Computed values

Within PBEsol, Ir$_7$Al (I4/mmm) (cell parameters taken from Ni$_7$Al) is found to have a density of states within about 0.2 eV of the Fermi level of 0.502 states/eV per atom.
WPt$_5$ (P4/mmm) (pressure: 16 GPa) was studied in LDA, where its density of states within about 0.2 eV of the Fermi level equals 1.129 states/eV per atom.